First-principles data

Crystal & Space group & Method & Result \\
\hline
Fe3Ni2N & P4132 & DFT (r2SCAN) & μ_Fe 2.60 μ_B; μ_Ni 0.87 μ_B \\
TcZnBa₂O₆ & Fm-3m & DFT (r2SCAN) & μ_Tc 0.59 μ_B \\
PtAgO₃ & Fd-3m & DFT (r2SCAN) & μ_Ag 0.17 μ_B; μ_Pt 0.20 μ_B; μ_O 0.18 μ_B \\
FeHfB₂ & Pnma & DFT (r2SCAN) & μ_Hf -0.03 μ_B; μ_Fe 1.77 μ_B \\
NbNa₂Br₆ & R-3 & r2SCAN+rVV10 & μ_Nb 0.70 μ_B \\
NaMgUCl6 & P-31c & r2SCAN+U & μ_U 2.72 μ_B \\
LaFe8Si5 & I4/mcm & DFT (r2SCAN) & μ_La -0.17 μ_B \\
Fe3Si & Immm & DFT (r2SCAN) & μ_Si -0.11 μ_B \\
potassium hexafluoroplatinate(V) (KPtF₆) & R-3m & DFT (r2SCAN) & μ_Pt 0.37 μ_B; μ_F 0.08 μ_B \\
MoCrAcO₆ & P312 & r2SCAN+U & μ_Cr 2.40 μ_B; μ_Mo 0.10 μ_B \\
C₁₄H₂₄FeKN₈ & I4/m & r2SCAN+rVV10 & μ_Fe 0.88 μ_B \\
YbTiP₂O₈ & C2/m & r2SCAN+U & μ_Yb 0.61 μ_B; μ_Ti -0.45 μ_B \\